Computed values

[transition-state theory on r²SCAN+rVV10] F-terminated amorphous HfO₂ (6.7 F nm⁻²), reaction [C6H7N]* + HfCl4 → [C6H7N]·HfCl4 at a full inhibitor layer of aniline (bound by aniline → aniline*; 3.3 per nm²), at a gas pressure of 10 Pa, in a 1.19 nm² simulation cell (remark: not checked against measurements; an unconfirmed saddle; one patch of a glass that a learned potential made; the slab has a lower form; with estimated vibrations): lg(A/s⁻¹) for the forward reaction of the adsorbed reactant, T = 250 °C = 11.6
[transition-state theory on optB88-vdW//r²SCAN+rVV10] amorphous Si₃N₄ surface with 4.3 F atoms and 4.3 NH groups per nm², reaction N-H* + RuCp2 → N-Ru(C5H5)* + CpH (RuCp2 = bis(cyclopentadienyl)ruthenium), at a gas pressure of 10 Pa, in a 1.16 nm² simulation cell (remark: r2SCAN+rVV10 missed its lab check on sticking probabilities; a higher saddle may lie on the way; its edge-sharing tetrahedra may be unusually reactive; one patch of a glass that a learned potential made; the slab has a lower form): Arrhenius activation energy of the reaction from the adsorbed state at 250 °C = 2.24 eV, decadic logarithm of the rate coefficient in s⁻¹ for reaction out of the adsorbed state at 250 °C = -8.7, log10(k_rev/s⁻¹) at 250 °C = 4.9, log10(r_fwd / s⁻¹) per site at 250 °C, reverse reaction neglected = -14.5
[transition-state theory on rev-vdW-DF2//r²SCAN+rVV10] a-SiO₂ with a surface OH coverage of 4.1 per nm², HfCl4 adsorbed on a full inhibitor layer of octylphosphonic acid (bound by OctPO3H2 + OH* → PC8H18O3* + H2O; 4.1 per nm²), 1.45 nm² of surface per supercell (remark: not checked against measurements; one patch of a glass that a learned potential made; the slab has a lower form; with estimated vibrations): log10 of the rate coefficient for molecular desorption in s⁻¹ at 150 °C = 12.7
[optB88-vdW//r²SCAN+rVV10] bare W(110), reaction ZrCp(NMe2)3 → C11H22N3Zr* + H* (by C-H scission; ZrCp(NMe2)3 = (cyclopentadienyl)tris(dimethylamido)zirconium) at a full inhibitor layer of (dimethylamino)trimethylsilane (bound by SiMe3(NMe2) → SiC5H14N* + ½ H2; 2.0 per nm²), 1.48 nm² cell (remark: not checked against measurements): ETS relative to the separated reactants = 0.71 eV, ETS − EIS, with the adsorbed state as initial state (IS) = 1.70 eV, shift of the transition-state energy by the inhibitor, inhibited less uninhibited surface, each at its best site = 3.52 eV
[rev-vdW-DF2//r²SCAN+rVV10] clean NiSi(010) (Pnma setting, b the shortest axis), reaction Ru(EtCp)2 → Ru(EtCp)* + EtCp* (Ru(EtCp)2 = bis(ethylcyclopentadienyl)ruthenium), 1.13 nm² of surface per supercell (remark: not checked against measurements; the slab has a lower form): ΔE_rxn (separated reactants → adsorbed products) = -2.86 eV
[transition-state theory on rev-vdW-DF2//r²SCAN+rVV10] clean Si₀.₅Ge₀.₅(100)-p(2×2) with buckled dimers, reaction SiCl4 → SiCl3* + Cl*, at a gas pressure of 10 Pa, in a 1.22 nm² simulation cell (remark: this method missed its lab check on sticking probabilities; a lower path may exist; one random arrangement of the alloy; the saddle covers only part of the step): Arrhenius activation energy of the reaction from the adsorbed state at 250 °C = 0.40 eV
[transition-state theory on optB88-vdW//r²SCAN+rVV10] bare Cu(111), reaction C2F3O2* + H2 → CF3COOH + H* at a full inhibitor layer of CF3COOH (bound by CF3COOH → C2O2F3* + ½ H2; 6.1 per nm²), 1.48 nm² cell, gas at 10 Pa (remark: r2SCAN+rVV10 missed its lab check on layers' densities and losses): Arrhenius activation energy of the reaction from the adsorbed state at 250 °C = 0.56 eV, decadic logarithm of the rate coefficient in s⁻¹ for reaction out of the adsorbed state at 250 °C = 7.5, log10(k_rev/s⁻¹) at 250 °C = 6.9, kB T² d ln k_des/dT for the gaseous product at 250 °C = 0.61 eV, log10 of the first-order rate constant for desorption of the gaseous product in s⁻¹ at 250 °C = 12.9, log10 of the probability of reaction per gas-surface collision at 250 °C = -10.1
[r²SCAN+rVV10] clean (111) surface of platinum, reaction MoO2(acac)2 → C10H13MoO6* + H* (by C-H scission; MoO2(acac)2 = bis(acetylacetonato)dioxomolybdenum), 1.67 nm² of surface per supercell (remark: not checked against measurements; its electronic state is in doubt): ΔE_rxn (separated reactants → adsorbed products) = -2.79 eV
[rev-vdW-DF2//r²SCAN+rVV10] clean (111) surface of iridium, reaction HfCp(NMe2)3 → Hf(NMe2)3* + C5H5* (HfCp(NMe2)3 = (cyclopentadienyl)tris(dimethylamido)hafnium), 1.02 nm² of surface per supercell (remark: r2SCAN+rVV10 missed its lab check on barriers; crowded by its periodic images): ETS relative to the separated reactants = -1.37 eV
[transition-state theory on rev-vdW-DF2//r²SCAN+rVV10] bare TiN(100) slab, reaction [C9H15N2]* + Ru(tmm)(CO)3 → [C9H15N2]Ru(tmm)(CO)2* + CO (Ru(tmm)(CO)3 = tricarbonyl(trimethylenemethane)ruthenium) at a full inhibitor layer of 1,3-diisopropylimidazol-2-ylidene (bound by IiPr → C9H15N2* + ½ H2; 1.7 per nm²), at a gas pressure of 10 Pa, in a 1.78 nm² simulation cell (remark: not checked against measurements; from a constrained structure, not a true saddle; its electronic state is in doubt; with estimated vibrations): decadic logarithm of the rate coefficient in s⁻¹ for reaction out of the adsorbed state at 250 °C = -31.5
[transition-state theory on r²SCAN+rVV10] bare C54-TiSi2(001), reaction Hf(NMe2)4 → C8H23HfN4* + H* (by C-H scission; Hf(NMe2)4 = tetrakis(dimethylamido)hafnium) at a full inhibitor layer of 3-hexyne (bound by hexyne → C6H9* + H*; 2.6 per nm²), 1.57 nm² cell, gas at 10 Pa (remark: not checked against measurements; a product has no bond to the surface, and might desorb; assumes that the H is carried off; the slab has a lower form; with estimated vibrations): log10 of the net turnover frequency in s⁻¹ at 150 °C, neglecting competing reactions = -19.4, log10 of the net turnover frequency in s⁻¹ at 250 °C, neglecting competing reactions = -17.1, log10 of the net turnover frequency in s⁻¹ at 350 °C, neglecting competing reactions = -15.5
[optB88-vdW//r²SCAN+rVV10] a-Al₂O₃ with a surface OH coverage of 7.2 per nm², reaction MoCl5 → MoCl4* + Cl* at a full inhibitor layer of pinacolborane (bound by HBpin + H* → BC6H12O2* + H2; 2.7 per nm²), less one molecule per cell,, 1.11 nm² of surface per supercell (remark: not checked against measurements; from a constrained structure, not a true saddle; one patch of a glass that a learned potential made; the slab has a lower form): ETS relative to the separated reactants = -0.70 eV, ETS − EIS, with the adsorbed state as initial state (IS) = 0.70 eV, shift of the transition-state energy by the inhibitor, inhibited less uninhibited surface, each at its best site = 0.88 eV